Simulation summary

- orthorhombic Ga$_{2}$Al$_{2}$N$_{3}$As in Cmm2: M06-2X calculated smallest valence-to-conduction band gap at the same k-point 2.858 eV
- rhombohedral Al$_{4}$BAs$_{3}$Sb$_{2}$ in R3m, under 2 GPa: PBE0 calculated smallest valence-to-conduction band gap at the same k-point 0.517 eV